DFT results

Within PBEsol0, trigonal RbNiPF₆ in P3, #143 is found to have a volume per atom of 17.0 A^3/atom.